r2SCAN+rVV10 run on Na3YTi2Te6 [C2/m] finished: magnetic moment on the titanium atom = 0.94 μ_B
r2SCAN meta-GGA run on NaPuMoO4(SO4) [I-4] finished: magnetic moment on the plutonium atom = 4.44 μ_B
r2SCAN meta-GGA run on tetragonal Fe₂PtAu [P4/mmm, tetragonal] finished: magnetic moment on the iron atom = 3.23 μ_B, magnetic moment on the platinum atom = 0.39 μ_B, magnetic moment on the gold atom = 0.04 μ_B
r2SCAN+U run on monoclinic LiCeIn₂Cl₆ [C2/m, monoclinic] finished: magnetic moment on the cerium atom = 0.99 μ_B
r2SCAN+U run on Cs3MnF7 [P4/mbm] finished: magnetic moment on the manganese atom = 2.50 μ_B
r2SCAN+rVV10 run on monoclinic TlIn₂UBr₈ [P2/m, monoclinic] finished: magnetic moment on the indium atom = -0.03 μ_B, magnetic moment on the uranium atom = 1.99 μ_B
r2SCAN meta-GGA run on tetragonal V₂Ni₉Ga [P4/mmm, tetragonal] finished: magnetic moment on the vanadium atom = 0.46 μ_B
r2SCAN+U run on rhombohedral PbFe(BO₃)₂ [R3̄, rhombohedral] finished: magnetic moment on the lead atom = -0.15 μ_B, magnetic moment on the iron atom = 4.02 μ_B
r2SCAN meta-GGA run on tetragonal Fe₃Ir [P4/mmm, tetragonal] finished: magnetic moment on the iridium atom = 0.84 μ_B
r2SCAN+U run on orthorhombic Fe₄OF₇ [Cmc2₁, orthorhombic] finished: magnetic moment on the oxygen atom = 0.12 μ_B
r2SCAN meta-GGA run on monoclinic La₃Fe₂Ga₃ [C2/m, monoclinic] finished: magnetic moment on the iron atom = 2.29 μ_B
r2SCAN+U run on monoclinic ZnInVF₆ [C2, monoclinic] finished: magnetic moment on the vanadium atom = 1.54 μ_B
r2SCAN meta-GGA run on tetragonal La₅Ni₂Sb [I4/mcm, tetragonal] finished: magnetic moment on the nickel atom = 0.13 μ_B
r2SCAN meta-GGA run on rhombohedral Ce₂Fe₁₇N₃ [R3̄m, rhombohedral] finished: magnetic moment on the cerium atom = -0.70 μ_B, magnetic moment on the nitrogen atom = 0.05 μ_B
r2SCAN meta-GGA run on orthorhombic Ra₂HgF₈ [Immm, orthorhombic] finished: magnetic moment on the mercury atom = 0.12 μ_B
r2SCAN meta-GGA run on rhombohedral MnCo₃Sb₁₂ [R3̄, rhombohedral] finished: magnetic moment on the manganese atom = 3.04 μ_B, magnetic moment on the cobalt atom = -0.30 μ_B